Computed values

Calculations on cubic AuSe<sub>2</sub> in #205 (non-spin-polarized) with optB86b-vdW yield a volume of 22.8 Å³ per atom.
Calculations on SrBiNbO5 in P21/c with r²SCAN+rVV10 yield a volume of 16.0 Å³ per atom.
Calculations on monoclinic AlHTe in #5 with r²SCAN+rVV10 yield a volume of 21.0 Å³ per atom.
With r²SCAN, we obtain for orthorhombic SrW<sub>3</sub> in #71 a volume of 23.8 Å³ per atom.
Calculations on monoclinic Ag<sub>2</sub>O<sub>4</sub>PtZn in #10 (non-spin-polarized) with r²SCAN yield a volume of 13.0 Å³ per atom.
Calculations on tetragonal BeGa<sub>2</sub>GeN<sub>4</sub> in #82 with r²SCAN yield a volume of 10.2 Å³ per atom.
Calculations on Fe2GeAs in P-6m2 with r²SCAN yield a volume of 14.9 Å³ per atom.
With r²SCAN, we obtain for trigonal As<sub>2</sub>CuFeSr in #156 a volume of 21.0 Å³ per atom.
Calculations on tetragonal Al<sub>16</sub>CrTi<sub>15</sub> in #123 with r²SCAN yield a volume of 16.1 Å³ per atom.
Calculations on Sc3VFe5 in C2/c with r²SCAN yield a volume of 15.1 Å³ per atom.
With r²SCAN, we obtain for monoclinic Ca<sub>4</sub>P<sub>2</sub>Se in #9 a volume of 24.1 Å³ per atom.
With r²SCAN+U, we obtain for NiGeRuO5 in P-1 a volume of 9.9 Å³ per atom.
With r²SCAN, we obtain for monoclinic AsCuF<sub>7</sub>Sr in #11 a volume of 16.5 Å³ per atom.
Calculations on Fe2VO5 in P4122 with r²SCAN+U yield a volume of 12.4 Å³ per atom.
Calculations on HfMnB4 in Cmmm with r²SCAN yield a volume of 8.8 Å³ per atom.
With r²SCAN, we obtain for tetragonal AlB<sub>2</sub>FeRh<sub>4</sub>Ti<sub>2</sub> in #127 a volume of 12.0 Å³ per atom.